{"formula": "Al3AuNi4(001)", "sg": "P4/mmm", "xc": "RPA, on RPBE's structures", "RPA adsorption energy of CO [eV]": -1.23}